First-principles data

compound  symmetry  case  method  remark  result  experiment
GeO6SiW  P2  -  MACE-MPA-0 (machine-learned potential)  without LO-TO splitting  top zone-centre optical mode 935 cm⁻¹  -
Co2Fe3Ni  P-3m1  -  PBE  -  D(E) averaged from about 0.2 eV below to about 0.2 eV above E_F 1.194 states/eV per atom; degree of spin polarisation around E_F -75.37 %; largest local spin magnetic moment μ_spin 2.682 μ_B  -
ClNa  Fm-3m  on the lattice of NaBr  PBE  doubtful  low-frequency dielectric constant 10.8  unstrained ClNa (phase not stated): static permittivity = 5.9 (at 60 Hz)
InLi2Pd  F-43m  on the lattice of Li2PdAl  PET-MAD-S 1.6 (machine-learned potential)  without LO-TO splitting  top zone-centre optical mode 438 cm⁻¹  -